[DFT (r2SCAN)] LiTa6O15 (Pmc21, No. 26): bulk modulus B = 178 GPa
[r²SCAN+rVV10] C4H6Cl2N2OV (P-1): formation energy from the elements = -0.52 eV atom⁻¹
[DFT (r2SCAN)] LaIrAuSn2 (P21/m): partial DOS of La 5d states at E_F per eV and La atom = 0.70, partial DOS of La 4f states at E_F per eV and La atom = 0.11, partial DOS of Ir 5d states at E_F per eV and Ir atom = 0.48, partial DOS of Au 5d states at E_F per eV and Au atom = 0.094, partial DOS of Sn 5s states at E_F per eV and Sn atom = 0.034, partial DOS of Sn 5p states at E_F per eV and Sn atom = 0.39
[DFT (r2SCAN)] Y3CmS6 (P21/m, No. 11): size of the spin moment μ_S per curium atom with spin-orbit interaction included = 6.58 Bohr magnetons